- Ir8Co (space group #139), (100) surface, 8.0 Å thick: hybrid DFT (HSE06) net magnetization 0.3 μ_B/atom
- GdScSb (space group #129), (100) surface, 8.6 Å thick: DFT-PBEsol net magnetization 2.5 μ_B/atom
- BaCo2Ge2 (space group #139), (100) surface, 4.0 Å thick: MS0 (remark: doubtful) net magnetization 0.4 μ_B/atom
- Cs2LiFeCl6 (space group #225): DFT (r2SCAN) (remark: not the ground state) net magnetization 0.5 μ_B/atom
- BaSrZrMnO6 (space group #216): TASK (remark: not the ground state) net magnetization 0.3 μ_B/atom
- GdCo2B2 (space group #139): TASK net magnetization 1.4 μ_B/atom [expt.: saturation moment per atom 1.28 μB]
- Co2Pt3Ni (space group #164), (0001) surface, 19.3 Å thick: r2SCAN+rVV10 net magnetization 1.0 μ_B/atom
- Hf3ZrTi4Mn4Ru4 (space group #215): DFT-PBEsol net magnetization 0.1 μ_B/atom